Calculated properties

formula	system	functional	remark	O 1s chemical shift in binding energy, referenced to the average of all O sites in the defect-free film [eV]
a-InGaZnO4 (cooling rate 270 K/ps)	O atom (neighbours Zn at 2.09 Å (which has 4 O), In at 2.11 Å (5 O), In at 2.19 Å (6 O), In at 2.22 Å (5 O); 2.65 Å from the defect) at an O vacancy (charge 0; the missing O was bonded to 2 In and 1 Ga; nearest metals Ga at 1.7 Å, In at 2.0 Å, In at 2.5 Å, Zn at 2.9 Å and In at 3.0 Å)	LAK ΔSCF on r2SCAN geometries	not checked against measurements; a learned potential made the glass	0.13